DFT results

Within ωB97M-V/SMD//B3LYP-D4, the second TS in the H3O⁺-mediated acidic hydrolysis of the Ge-O linkage of Ge(OH)3-OGe(OH)3, a GeO2 cluster, in water (1 further explicit water, etchant at 1 mol/L, associative path; at this point: H transfer) is found to have a Ge-O Wiberg bond order (bond to the leaving group) of 0.54, an intrinsic atomic orbital charge on the central Ge of 1.76 e and an intrinsic atomic orbital charge on the leaving O of -0.85 e.